We ran PBE0-D3(BJ)//ωB97X-D3(BJ) on dissociative electron capture by gaseous TiCl(OH)2 to give Ti(OH)2 + Cl⁻ (remark: not checked against measurements) and found that its thermochemical threshold at 0 K is 1.30 eV.

When the gas-phase reaction Al(C2H5)Br2 → AlBr2 + C2H5 is calculated with r²SCAN-D4//PBE0-D3(BJ) (remark: not checked against measurements), the reaction enthalpy at 298 K is 289.1 kJ/mol.

When MgAg2In (space group Fm-3m, No. 225) is calculated with PBEsol + Boltzmann transport (remark: the same calculation in r2SCAN missed its lab check; the lattice has imaginary phonons at 295 K in one or more functionals), the carrier mean free path of the electrons at 295 K, as the ρλ product over the electron-phonon resistivity is 18.7 nm and the current-weighted mean electron scattering length λ_mfp at 295 K is 21.7 nm.

We ran HISS on Re on Zr's site in monoclinic ZrO2 (space group P21/c) (net spin 0 μB at charge +3 and 1 μB at charge +2) and found that its generalised configuration coordinate offset ΔQ between the +3 and +2 charge states is 1.75 amu^½ Å and its maximum displacement of any atom between the q = +3 and q = +2 geometries is 0.15 Å.